DFT results

## In₃Te₄ in R3̄m, No. 166, -0.5% biaxial strain in the (0001) plane
r²SCAN+D3(BJ) results
cell volume per atom: 30.9 Å³ per atom

## CaRu2S5O in Cm
MACE-MPA-0 (machine-learned potential) results
remark: doubtful: it relaxed to a cell whose proportions differ from the given one's by over 8%
cell volume per atom: 17.9 Å³ per atom

## PtNi₄ in I4/m, No. 87, -3% uniaxial strain along [110]
DFT (r2SCAN) results
cell volume per atom: 11.5 Å³ per atom

## CaMg3H4As4 in P2
DFT (PBEsol) results
cell volume per atom: 18.3 Å³ per atom